## a free-standing (100) film of 5 cation layers cut from body-centred tetragonal (P42/mnm) ZnO, indexed on a 5.5 × 5.5 × 3.3 Å cell, bare
LDA on r2SCAN+rVV10 geometries results
remark: not checked against measurements
surface energy (mean of both faces): 0.78 J/m2
energy relative to the bulk wurtzite (P63mc) phase: 247.4 meV per cation
energy of the crystal that it was cut from relative to the bulk wurtzite (P63mc) phase: 73.0 meV per cation
magnitude of the difference between its faces' vacuum levels: 0.00 eV

## MeNH2 adsorbed on Si(100)-(2×1), with one OH and one H on each dimer, and every OH on the same side of the row, adsorbed as the whole molecule, 0.85 per square nanometre
r2SCAN+rVV10 results
deformation energy of the surface: 0.21 eV
deformation energy of the adsorbate: 0.01 eV
interaction energy of the deformed adsorbate and surface: -1.03 eV
nonlocal dispersion term of the adsorption energy: -0.16 eV

## amorphous Ga2O3 (a-Ga2O3), O atom (neighbours Ga at 1.82 Å (which has 4 O), Ga at 1.84 Å (4 O), Ga at 2.04 Å (4 O); 2.53 Å from the defect) at an O vacancy holding two H (charge 0; as two H on metals; the missing O was bonded to 3 Ga; nearest metals Ga at 1.8 Å, Ga at 1.8 Å, Ga at 2.5 Å, Ga at 3.1 Å and Ga at 3.5 Å)
r2SCAN ΔSCF results
remark: not checked against measurements; a learned potential made the glass
core-level O 1s binding-energy shift (relative to its element's mean in the defect-free film): -0.59 eV

## amorphous indium gallium zinc oxide with an atomic ratio of In:Ga:Zn = 3:1:1, O atom (bonded to 3 In; 2.94 Å from the defect) at interstitial H (charge +1; as a hydroxyl; nearest metals In at 2.6 Å, In at 2.6 Å, In at 3.0 Å, Ga at 3.2 Å and In at 3.8 Å)
LAK on r2SCAN geometries results
remark: such values missed their lab check; a learned potential made the glass
quadrupole coupling C_Q of ¹⁷O: 4.45 MHz

## gaseous GaMe3(NCMe), name: (acetonitrile)trimethylgallium
B2GP-PLYP-D3(BJ)//ωB97X-D3(BJ) results
remark: not checked against measurements
vertical ionization energy: 8.54 eV
adiabatic ionization energy: 7.49 eV
adiabatic electron affinity: 0.12 eV
anion vertical detachment energy: 1.60 eV

## amorphous indium gallium zinc oxide with an atomic ratio of In:Ga:Zn = 2:1:2, 12 O atoms (those within 4 Å of the defect) at an O vacancy holding one H (charge +1; as H on metal; the missing O was bonded to 3 In and 1 Zn; nearest metals Zn at 1.8 Å, In at 2.2 Å, In at 2.4 Å, In at 2.6 Å and In at 3.2 Å)
DFT (r2SCAN) results
remark: not checked against measurements; a learned potential made the glass; without the cell's charged background, about 0.2 eV higher per unit of positive charge
mean initial-state O 1s binding-energy shift (relative to the same atoms without the defect): 0.09 eV

## [Fe(H3SiO4)(OH)(H2O)4]+ (solvent: water), octahedral, sextet, ligand bound by 1 O, protonated at O ×3; ligand, in any protonation state: silicate
ωB97M-V/SMD//B3LYP-D4 with 12 explicit outer waters results
total intrinsic atomic orbital charge on the outer waters: 0.38 e

## amorphous oxide of In and Ga in the atomic ratio 3:1, O atom (neighbours Ga at 1.91 Å (which has 5 O), In at 2.09 Å (5 O), In at 2.35 Å (6 O), In at 2.40 Å (6 O); 2.88 Å from the defect) at an O vacancy (charge +2; the missing O was bonded to 2 In and 1 Ga; nearest metals In at 2.1 Å, Ga at 2.4 Å, In at 2.8 Å, In at 3.1 Å and In at 3.5 Å), 1 eV smearing, energy calibration from the experimental ZnO peak position
r2SCAN with half a core hole results
remark: not checked against measurements; a learned potential made the glass; includes a lasting rearrangement of the glass
peak cross-section of the O K-edge absorption (1st of 4 peaks): 1.07 Mb
peak cross-section of the O K-edge absorption (2nd of 4 peaks): 0.83 Mb
peak cross-section of the O K-edge absorption (3rd of 4 peaks): 0.68 Mb
peak cross-section of the O K-edge absorption (4th of 4 peaks): 0.43 Mb